1. reaction Mo(C6H6)2* → Mo(cyclo[CCHCHCHCHCH])(C6H6)* + H* on Mo(321) precovered with 10.8 H per nm², supercell area of 1.67 nm²: RPBE//rev-vdW-DF2 E_TS relative to the gas-phase reactant 0.61 eV
2. aqueous-phase complex formation equilibrium [Co(H2O)6]³⁺ + C6H4N3⁻ ⇄ [Co(C6H5N3)(OH)(H2O)4]²⁺ + H2O, ligand, in any protonation state: benzotriazole: r²SCAN-D4/SMD//B3LYP-D4 with no outer waters (remark: the same calculation in ωB97M-V/SMD missed its lab check; the method's mean absolute error on like measurements is 10.1 log units) base-10 logarithm of the binding constant K at 25 °C 23.0
3. an extra Sc atom in porous organosilicate glass (SiCOH) with two methyl groups to three Si, charge +2, Fermi level at mid-gap, mean over cells' lowest sites: r²SCAN+rVV10 on r²SCAN geometries (remark: not checked against measurements; the glass is a bond-switching model) solution energy referenced to bulk Sc 0.91 eV, solution energy referenced to the isolated Sc atom -3.29 eV
4. gas-phase ligand-exchange reaction Hf(CH3O)4 + SiH2Cl2 → Hf(CH3O)3Cl + SiH2ClOCH3: PW6B95-D3(BJ)//ωB97X-D3(BJ) (remark: not checked against measurements) enthalpy change at 298 K from the separated reactants to the singlet activated complex of step 2 of 2 -26.2 kJ/mol
5. Si3H8* → SiH3SiHSiH3* + H* on the Si-terminated tetragonal WSi2(112) surface with 4.8 CH3/nm² preadsorbed, supercell area of 1.24 nm²: harmonic transition-state theory on RPBE//rev-vdW-DF2 (remark: the layer rearranges into a higher form than its reference, and a lower one may exist; the barrier may be too high, as the path starts above the reactants' lowest state; the surface itself rearranges) base-10 logarithm of the per-site reverse rate constant in s⁻¹ at 300 °C and unit coverages 2.7
6. a-InZnO (In:Zn = 5:1), O atom (neighbours In at 2.08 Å (which has 5 O), In at 2.09 Å (5 O), Zn at 2.18 Å (5 O), In at 2.38 Å (5 O); 1.88 Å from the defect) at an O vacancy (charge +2; the missing O was bonded to 2 In and 1 Zn; nearest metals Zn at 2.3 Å, In at 2.3 Å, In at 2.5 Å, Zn at 3.0 Å and Zn at 3.1 Å): r²SCAN (remark: such values missed their lab check; a learned potential made the glass; the sign means little, as η is near 1) oxygen-17 quadrupolar coupling C_Q -3.46 MHz, EFG asymmetry parameter η 0.98
7. gaseous SnHF2, name: difluorohydridotin: G0W0@ωB97X-D3(BJ)//ωB97X-D3(BJ) (remark: not checked against measurements) binding energy of the occupied level numbered 1 from the HOMO, degenerate sets counted once 10.2 eV, binding energy of the occupied level numbered 2 from the HOMO, degenerate sets counted once 13.2 eV, binding energy of the occupied level numbered 3 from the HOMO, degenerate sets counted once 13.9 eV, binding energy of the occupied level numbered 4 from the HOMO, degenerate sets counted once 14.1 eV, binding energy of the occupied level numbered 5 from the HOMO, degenerate sets counted once 14.5 eV, binding energy of the occupied level numbered 6 from the HOMO, degenerate sets counted once 14.9 eV
8. tetragonal (P42/nmc) ZrO2 with Se on 1.56% of the anion sites, variable-cell relaxation to zero stress, Zr32O63Se supercell: HSE06 on r²SCAN+rVV10 geometries (remark: not checked against measurements) offset of the highest occupied level from that of the polar Pca2_1 phase, aligned at the anions -0.24 eV, conduction-band offset relative to the polar Pca21 phase (anion-aligned) 0.18 eV
9. the aqueous cleavage of the Si-O bond of Si(CH3)(OH)2-OSiH3 (a cluster model of a low-k organosilicate) by HF, 1 further explicit water, etchant at 1 mol/L, associative path: LC-ωPBE-D3(BJ)/SMD//B3LYP-D4 (remark: this method missed its lab check) overall free-energy barrier ΔG‡ (25 °C, largest climb from the reactants or any earlier minimum) 90.9 kJ/mol, log10(k_Eyring/s⁻¹) per bond at 25 °C with 1 mol/L etchant -3.1
10. Ge vacancy close to the interface of a Si0.5Ge0.5 epilayer pseudomorphically strained to Si(001), 2.1 Å into the Si0.5Ge0.5 from interface 1, site bonded to 4 Si: r²SCAN (remark: one site in one model; shallow levels aren't counted; a nearby site is lower; a lower state of another sort isn't counted) stable charge state q at E_F = E_V (Si0.5Ge0.5) 0.00 e, thermodynamically stable charge state at E_F = E_CBM in Si0.5Ge0.5 -2 e
11. Ru(EtCp)2 adsorbed on bare W(110), coverage 0.88 per nm², intact: r²SCAN+rVV10 (remark: partly dissociated, with a bond stretched by over 18%) distortion energy of the surface on adsorption 0.37 eV
12. amorphous Co20Si80, melt-quenched, begun with parallel moments, atoms at rest: r²SCAN + Kubo-Greenwood on PBEsol geometries (remark: the same calculation in PBEsol missed its lab check on glasses; such Si-rich glasses come out far too low; not fully relaxed; this functional tends to overestimate metals' moments; a learned potential made the glass) residual resistivity of the parallel spin channel taken alone 450 micro-ohm cm, spin-resolved residual resistivity, spin antiparallel to the initial moments 460 micro-ohm cm
13. α-Al2O3 (R-3c), C on Al's site next to La on Al's site, charge -2, spin 1/2, about C1 symmetry: PBEsol on HSE06 geometries total spin population on the Al atoms 0.05 electrons, total spin population on the C atoms 0.68 electrons, total spin population on the La atoms 0.01 electrons, total spin population on the O atoms 0.26 electrons
14. dimerized (100) surface of Si0.5Ge0.5 with (2×1) periodicity and one chlorine atom adsorbed on each dimer atom, O atom (bonded to Ru; one of 2 alike) of intact adsorbed RuO4, adsorbed at a surface density of 0.82 × 10¹⁴ per cm²: r²SCAN ΔSCF on r²SCAN+rVV10 geometries (remark: its lab check passed, but had no case like this; one random arrangement of the alloy; at best metastable, as a reacted form is lower; a bond of the surface opens; less sure, as electrons probably drifted into a level that the hole pulls down) E_B(O 1s) (adsorbate-free surface E_vac = 0, calibrated to one experimental line) 536.03 eV
15. As2Se3 with an amorphous structure, reaction As-Se + H2 → As-H + H-Se of one molecule with one As-Se bond, for cleavage of one 2.67 Å bond selected for a low transition-state energy, where the attacked As has 3 Se neighbors and the departing Se has 2 As neighbors, with an As–Se–As angle of 108°: rev-vdW-DF2 on r²SCAN+rVV10 geometries (remark: the same calculation in r2SCAN+rVV10 missed its lab check on reaction energies; a learned potential made the glass) ΔE_rxn (vs. free molecule + empty glass, negative = favourable) 0.81 eV
16. fluorinated monoclinic HfO2(-111), with 18.3 F per nm², one impact of a neutral 25 eV Ar atom, incident at 55° from the normal, on a line that passes 1.85 Å from F 1.2 Å above the top and 0.91 Å from F 0.9 Å above the top, slab at 0 K: r²SCAN molecular dynamics (remark: one trajectory, not a mean) max. Ar depth relative to the highest host atom (positive below, negative above) -2.21 Å, nearest approach of the impinging particle to any fluorine atom 1.73 Å, nearest approach of the impinging particle to any hafnium atom 2.44 Å, nearest approach of the impinging particle to any oxygen atom 2.81 Å
17. Si-N cleavage reaction in silicon nitride wet etching by aqueous HF2⁻ (model cluster Si(OH)3-NHSiH3), 2 additional explicit H₂O, etchant at 1 mol L⁻¹, alternative pathway (associative) rather than the lowest found: ωB97M-V/C-PCM//B3LYP-D4 (remark: this method missed its lab check; ωB97M-V's Si-N barriers are far below those from measured etch rates) overall free-energy barrier ΔG‡ (25 °C, largest climb from the reactants or any earlier minimum) 57.4 kJ/mol
18. zinc-blende ZnSe (F-43m), interstitial H, charge -1, atom: Zn with 1 H at 1.75 Å, 4 Se at 2.46 to 2.90 Å and 1 Zn at 2.95 Å, 1.8 Å from the defect: r²SCAN ground-state partial charge on zinc from Bader analysis 0.83 e, Zn Bader charge variation ΔQ with respect to the perfect lattice 0.03 e
19. zircon (ZrSiO4), Mo_i defect: r²SCAN Bader charge of the Mo atom in charge state +6 2.80 e, Bader charge of the Mo atom in charge state +5 2.51 e, Bader charge of the Mo atom in charge state +3 1.85 e, Bader charge of the Mo atom in charge state +2 1.51 e, Bader charge of the Mo atom in charge state +1 1.15 e, Bader charge of the Mo atom in charge state 0 0.75 e
20. atomic F adsorbed on Al/Cu-terminated η2-CuAl(001) (axes b < c < a): detailed balance with unit sticking on optB88-vdW//rev-vdW-DF2 (remark: the same calculation in rev-vdW-DF2 missed its lab check on binding energies) lg(k_des/s⁻¹) at T = 200 °C -47.5, lg(k_des/s⁻¹) at T = 300 °C -36.7, lg(k_des/s⁻¹) at T = 400 °C -29.2
21. Ge(100)-(2×1) with singly H-capped dimer atoms and 1.6 O/nm² adsorbed, reaction H2O(g) → O(surface) + H2(g), 1.28 nm² supercell: r²SCAN+rVV10 (remark: this method missed its lab check on metals; a rebuilt layer, which a real surface needn't reach) integral reaction energy at this coverage, averaged from zero coverage -0.14 eV
22. pristine ruthenium (0001) substrate, Si atom (bonded to 2 H and 2 N) of intact adsorbed SiH2(NEt2)2, adsorbed at a surface density of 0.63 × 10¹⁴ per cm²: r²SCAN ΔSCF on r²SCAN+rVV10 geometries (remark: not checked against measurements; at best metastable, as a reacted form is lower) initial-state part of the Si 2p3/2 shift (relative to Si bonded to 2 H and 2 N in gaseous SiH2(NEt2)2, after adding the adsorbate-free surface's work function) 1.68 eV
23. (101)-oriented alpha-cristobalite SiO2 with 4.9 Q3 Si-OH surface sites per nm², band of the O-H stretch of weakly hydrogen-bonded OH bonded to Si (one mode per cell) at the reacting site before the step O-Ru(C5H5)* + H2O + H2O → O-Ru(OH)* + CpH + H2O (earlier: RuCp2 binds at O-H and loses Cp as CpH), 1.6 nm² surface cell: PBEsol bond length averaged over the stretching bonds 0.986 Å
24. (0001)-oriented hexagonal La2O3 with a hydroxylated surface carrying 10.0 OH sites per nm², C atom (bonded to 3 H and O) of intact adsorbed MeOH, adsorbed at a surface density of 0.83 × 10¹⁴ per cm²: PBEsol ΔSCF on r²SCAN+rVV10 geometries (remark: its lab check passed, but had no case like this; one of several forms of this termination; the surface is metastable, as it has a lower form; a bond of the surface opens; a little less sure, as it converged slowly) E_B(C 1s) (adsorbate-free surface E_vac = 0, calibrated to one experimental line) 290.36 eV